Calculated properties

MACE-MPA-0 (machine-learned potential) run on In3AlSb2As2 [#160], (0001) plane strained biaxially by -1.2% finished: energy relative to the unstrained structure = 2.480 meV per atom, average in-plane normal stress (+ tensile, − compressive) = -1.074 GPa
PBEsol run on Zn2GeSiN4 [#82], ε_biax = -3% in the (001) plane, all other strains zero finished: energy relative to the unstrained structure = 29.61 meV per atom, average in-plane normal stress (+ tensile, − compressive) = -14.91 GPa
r2SCAN run on Ruddlesden-Popper Ba2ZrO4, uniaxial strain ∥ [100]: +2%, transverse dimensions constant finished: energy relative to the unstrained structure = 4.159 meV per atom, uniaxial stress σ (positive in tension) = 4.151 GPa
LDA run on InGaNAs [R3m], -1% biaxial strain in the (0001) plane finished: energy relative to the unstrained structure = 2.001 meV per atom, average in-plane normal stress (+ tensile, − compressive) = -1.678 GPa
GFN1-xTB (tight binding) run on intermetallic TiIr7 [#225], (001) plane strained biaxially by +2% finished: energy relative to the unstrained structure = 12.79 meV per atom, average in-plane normal stress (+ tensile, − compressive) = 6.546 GPa
PET-OMat-S (machine-learned potential) run on InGa2BSb3P [#8], (010) plane strained biaxially by +2% finished: energy relative to the unstrained structure = 6.176 meV per atom, average in-plane normal stress (+ tensile, − compressive) = 1.864 GPa
MS-B86bl run on ecandrewsite (zinc metatitanate), +1.5% uniaxial deformation along [0001] finished: energy relative to the unstrained structure = 1.802 meV per atom, uniaxial stress σ (positive in tension) = 3.331 GPa
r2SCAN+rVV10+SOC run on Mg2SnPbS2Se2 [Cm], +1% uniaxial strain along [001] finished: energy relative to the unstrained structure = 0.417 meV per atom, uniaxial stress σ (positive in tension) = 0.587 GPa
LDA run on zirconia [#137], -2% uniaxial deformation along [001] finished: energy relative to the unstrained structure = 5.315 meV per atom, uniaxial stress σ (positive in tension) = -7.430 GPa
PBEsol run on Cd2Zn3Se3Te2 [#160], (11-20) plane strained biaxially by +0.5% finished: energy relative to the unstrained structure = 0.368 meV per atom, average in-plane normal stress (+ tensile, − compressive) = 0.447 GPa
PET-OMat-S (machine-learned potential) run on lithium nickel phosphide LiNi2P2 [#139], (001) plane strained biaxially by +3% finished: energy relative to the unstrained structure = 13.82 meV per atom, average in-plane normal stress (+ tensile, − compressive) = 5.566 GPa
rVV10 run on HfZrS2Te2 [#164], ε_biax = +1.5% in the (0001) plane, all other strains zero (remark: doubtful) finished: energy relative to the unstrained structure = 4.609 meV per atom
SevenNet-l3i5 (machine-learned potential) run on Rb2OsO2F4 [#12], strained +0.75% in shear between [010] and [100] finished: energy relative to the unstrained structure = 0.033 meV per atom, shearing stress (τ) = 0.082 GPa
SevenNet-0 (machine-learned potential) run on magnesium titanium oxide Mg6TiO8 [#225], -0.75% uniaxial deformation along [001] finished: energy relative to the unstrained structure = 0.271 meV per atom, uniaxial stress σ (positive in tension) = -1.125 GPa
LDA run on InSiS3 [#162], ε_biax = +1% in the (0001) plane, all other strains zero finished: energy relative to the unstrained structure = 2.113 meV per atom, average in-plane normal stress (+ tensile, − compressive) = 1.595 GPa
Hartree-Fock run on CdZn3O4 [R3m], -0.8% biaxial strain in the (11-20) plane finished: energy relative to the unstrained structure = 1.271 meV per atom, average in-plane normal stress (+ tensile, − compressive) = -1.911 GPa